r²SCAN predicts that N at the Σ11 (332)[1-10] symmetric tilt grain boundary in bcc Mo (one solute atom per 0.93 nm²) (remark: this method missed its lab check) has a solute binding energy at the most stable site relative to an interstitial site in bulk Mo, negative if bound of -2.26 eV.